Calculated properties

- TaWN2 (Pmn21), (100) surface, 4.6 Å film: DFT (PBEsol) surface energy 1.7 J/m²